Calculated properties

Co3Pd5 (space group P4/mmm); r²SCAN+rVV10; magnetic moment per atom: 0.98 μB per atom
Ba3Te2Cl (space group I4/mmm); r²SCAN+rVV10; magnetic moment per atom: 0.00 μB per atom
HfPtSi (space group Pnma); r²SCAN; magnetic moment per atom: 0.00 μB per atom
UPt2Ga (space group P63/mmc); r²SCAN; magnetic moment per atom: 0.00 μB per atom
PbTeSe3 (space group Pnma); r²SCANh; magnetic moment per atom: 0.00 μB per atom
ZrCoP (space group Pnma); r²SCAN; magnetic moment per atom: 0.00 μB per atom
ilmenite-type TlSbO3; vdW-DF-cx; magnetic moment per atom: 0.00 μB per atom
LaPd2Ga3 (space group P6/mmm); r²SCAN; magnetic moment per atom: 0.00 μB per atom
CeMgSn (space group Pnma); GGA-PBEsol; magnetic moment per atom: 0.42 μB per atom
Bi4CdTe7 (space group P-3m1); HSE06+D3; magnetic moment per atom: 0.00 μB per atom
Ni5Cu7 (space group Cmmm); r²SCAN (remark: the magnetic order is undecided); magnetic moment per atom: 0.19 μB per atom
Sr23SnNb4O32 (space group Cm); HSE (remark: the magnetic order is undecided); magnetic moment per atom: 0.00 μB per atom
rocksalt scandium monosulphide (space group Fm-3m); r²SCAN+rVV10; magnetic moment per atom: 0.00 μB per atom
Al16Si8TeSe7 (space group I-4); r²SCANh; magnetic moment per atom: 0.00 μB per atom
La4Cu3Si (space group Pmm2); r²SCAN; magnetic moment per atom: 0.00 μB per atom
ordered Ag2Te0.5Se2.5 (space group I4/m); r²SCAN; magnetic moment per atom: 0.00 μB per atom